| crystal | case | functional | remark | shortest edge length of the pseudo-cubic unit cell [angstrom] | intermediate axis length of the pseudocubic unit cell [angstrom] | largest pseudocubic lattice parameter [angstrom] |
|---|---|---|---|---|---|---|
| monoclinic (P21/c) Hf0.5Zr0.5O2 with Ga on 6.25% of the cation sites and compensating vacancies on 1.56% of the O sites | clamped to the polar phase's (111) plane at -2% biaxial strain, in its own lowest orientation, one quasi-random Hf15Zr15Ga2O63 cell | PBEsol | not checked against measurements; the monoclinic phase is strongly distorted | 5.029 | 5.150 | 5.324 |
| monoclinic (P21/c) Hf0.5Zr0.5O2 with Sn on 18.8% of the cation sites | stress-free, one quasi-random Hf13Zr13Sn6O64 cell | PBEsol | not checked against measurements | 5.120 | 5.164 | 5.322 |